crystal & space group & system & method & calculated lowest direct bandgap [eV] \\
\hline
monoclinic Rb$_2$H$_2$Te & C2/c & ε$_{biax}$ = +1.6% in the (100) plane & HSE06 & 3.933 \\
In5Ga2P5As2 & R3m & at 3 GPa & HSE06 & 1.083 \\
monoclinic ordered ZnS$_{0.25}$Se$_{0.25}$Te$_{0.5}$ & Cm & - & vdW-DF3-opt2 & 0.270 \\
Zr2PtS4Se2 & P3m1 & - & r2SCAN+D3(BJ) & 1.241 \\